[MACE-MPA-0 (machine-learned potential)] Sr₃Ir (No. 182): bulk modulus B = 24 GPa
[MACE-MPA-0 (machine-learned potential)] La₂Pt₃Cd₃ (No. 38): formation energy = -0.63 eV per atom
[SevenNet-0+D3(BJ) (machine-learned potential)] Cu₂Sc₂SiGeSe₈ (No. 5) (remark: without LO-TO splitting): ω_max(Γ) = 381 cm^-1
[GFN1-xTB (tight binding)] Rh₇Sn (No. 225): lowest ω_opt(Γ) (< 0 if imaginary) = 119.7 cm^-1
[r2SCAN] Sc6PBi5 (C2/m): density = 7.252 g/cc, mean NN distance = 2.841 angstrom, unit cell dimension a = 7.243 angstrom, b-axis length = 12.51 angstrom, c-axis length = 7.217 angstrom, β angle of the conventional unit cell = 109.6 degrees
[AM05] Mg₂SbN₃ (No. 15): volume per atom = 13.1 A^3/atom
[HSE06] C₁₂H₃₀I₄N₂ (No. 12), at a pressure of 6 GPa: calculated E_gap = 2.52 eV
[evGW0@r²SCAN] Ga₅N₃O₃ (No. 25): calculated min. direct gap = 3.732 eV